Calculated properties

compound & functional & remark & electron barrier height [eV] & hole barrier height [eV] \\
\hline
ML ZrSe$_{3}$/Pb(110) interface & r²SCAN+rVV10 with HSE06 band edges & the sheet didn't stay whole; this method failed a lab check: a barrier's change between two contacts, against spectra & 0.387 & 0.837 \\
ZrMo$_{2}$(100) (Fd$\bar{3}$m)/Ca$_{3}$Ti$_{2}$O$_{7}$(100) (Cmc2$_{1}$) & r²SCAN+rVV10 with HSE06 band edges & this method failed a lab check: a barrier's change between two metals on one substrate & 0.268 & 3.76 \\